First-principles data

Calculations on the (010) surface of LaMo6Se4S4 in P1 (ending in half a plane of La over S) with r²SCAN yield a WF of 4.51 eV.
With r²SCAN, we obtain for a Sr3Ca3Au4(011) slab in Amm2, #38 (outermost layer Ca, subsurface Au and Sr) a WF of 2.73 eV.
With r²SCAN, we obtain for a Pt3Ge(001) slab in I4/mcm, #140 (outermost layer PtGe, subsurface 2 Pt) a WF of 4.87 eV.
With r²SCAN, we obtain for a L12 LaPd3(110) slab (outermost layer 2 Pd, subsurface LaPd) a WF of 4.15 eV.
With r²SCAN, we obtain for a HfTiN2(10-11) slab in R-3m, #166 (outermost layer Hf, subsurface N) a WF of 3.72 eV.
With r²SCAN, we obtain for a Pt3Sb(101) slab in I4/mmm, #139 (outermost layer Pt, subsurface Pt and Pt) a WF of 5.05 eV.
Calculations on a Cu3VTe3Se(0001) slab in R3m, #160 (outermost layer V, subsurface 3 Te) with r²SCAN yield a WF of 4.40 eV.
Calculations on a LaAl(110) slab in Cmcm, #63 (outermost layer Al, subsurface La) with r²SCAN yield a WF of 3.43 eV.
With r²SCAN, we obtain for a LaNiPdSi2(103) slab in I-4m2, #119 (outermost layer Ni, subsurface Si) a WF of 3.68 eV.
With r²SCAN, we obtain for a EuNiSi2(010) slab in Cmcm, #63 (outermost layer Ni, subsurface 2 Si) a WF of 4.67 eV.
With r²SCAN, we obtain for the (100) surface of AuBe12 in I4/mmm (ending in Be over Be and 4 Be) a WF of 4.74 eV.
Calculations on the (11-20) surface of Ca5Bi3O12 in P-62m (ending in 2 O over 2 Ca) with r²SCAN yield a WF of 4.77 eV.
With r²SCAN, we obtain for a Zr6MnTe2(11-20) slab in P-62m, #189 (outermost layer Zr, subsurface 2 Zr) a WF of 3.36 eV.
Calculations on a dimolybdenum nitride(011) slab in Pmmn, #59 (outermost layer N (out of MoN), subsurface Mo (out of MoN) and Mo) with r²SCAN yield a WF of 5.12 eV. When Mo2N (phase not stated) is measured, the work function is 5.33 eV.
With r²SCAN, we obtain for an Er4Pt9Al24(100) slab in P-1, #2 (outermost layer Al, subsurface ErPt3Al7) a WF of 4.44 eV.
Calculations on the (103) surface of BaAl2Ge2 in I4/mmm (ending in Al over Ge) with r²SCAN yield a WF of 3.62 eV.
Calculations on a SrGaGe(0001) slab in P63/mmc, #194 (outermost layer half a layer of Sr, subsurface Ge) with r²SCAN yield a WF of 2.48 eV.
With r²SCAN, we obtain for a CsCl-type LaAg(100) slab in Pm-3m, #221 (outermost layer Ag, subsurface La) a WF of 3.97 eV.
Calculations on a Ti2VAl3(001) slab in Cmmm, #65 (outermost layer Ti2V, subsurface 3 Al) with r²SCAN yield a WF of 4.33 eV.
With r²SCAN, we obtain for a Rh2TiAl(001) slab in I4/mmm, #139 (outermost layer TiAl, subsurface 2 Rh) a WF of 4.03 eV.
Calculations on a Cu2GeSeS2(011) slab in Imm2, #44 (outermost layer half a layer of Cu, subsurface S) with r²SCAN yield a WF of 4.32 eV.
Calculations on a Th7Ir3(0001) slab in P63mc, #186 (outermost layer 3 Ir, subsurface 3 Th) with r²SCAN yield a WF of 3.64 eV.
With r²SCAN, we obtain for a CaCo2Ga3(110) slab in Cmcm, #63 (outermost layer half a layer of Ga, subsurface half a layer of Ga and Ca) a WF of 3.59 eV.
With r²SCAN, we obtain for a Heusler Co2NbGa(100) slab (outermost layer 2 Co, subsurface NbGa) a WF of 4.27 eV.
With r²SCAN, we obtain for the (110) surface of UCu4Ag in F-43m (ending in 2 Cu over UCu2Ag) a WF of 4.34 eV.
Calculations on a La5Ru2Sn(110) slab in I4/mcm, #140 (outermost layer Ru, subsurface La4Ru2) with r²SCAN yield a WF of 3.14 eV.
With r²SCAN, we obtain for a ZnMnCrS4(001) slab in Imma, #74 (outermost layer Cr2S4, subsurface Zn) a WF of 5.49 eV.
Calculations on a BaNi9P5(10-11) slab in P63/mmc, #194 (outermost layer Ni, subsurface P) with r²SCAN yield a WF of 4.20 eV.
With r²SCAN, we obtain for the (001) surface of ScPtP in Pnma (ending in Pt over P) a WF of 4.14 eV.
With r2SCAN+rVV10, we obtain for a CuMnTe4(100) slab in P2/m, #10 (outermost layer Te, subsurface Te and CuMn) a WF of 5.13 eV.
With r²SCAN, we obtain for the (20-1) surface of BiMn7O12 in Cm (ending in 2 O over Mn4O) a WF of 5.10 eV.
With r²SCAN, we obtain for a EuPdCd(210) slab in Pnma, #62 (outermost layer Pd, subsurface Eu) a WF of 3.22 eV.